{"formula": "TaNbCSe₂", "case": "two-dimensional (2D) nanosheet, parallel bilayer, Se-on-Nb stacking", "xc": "r²SCAN+D3(BJ)", "remark": "doubtful", "E_vac − EF [eV]": 5.14}